Calculated properties

freestanding (10-10)-oriented α-Al2O3 (corundum structure, R-3c) film 8 cation layers thick, indexed with a 4.8 × 4.8 × 13.0 Å unit cell, 2×1 lateral cell, unpassivated faces, 2 Mg at Al sites plus 1 vacant O site per 123 Å² cell, dopants in the outermost cation layer / r²SCAN+rVV10 (remark: not checked against measurements) / mean change on doping in the bond vectors of cation layer 7, counted from the face near the dopants 0.01 angstrom / mean change on doping in the bond vectors of cation layer 8, counted from the face near the dopants 0.00 angstrom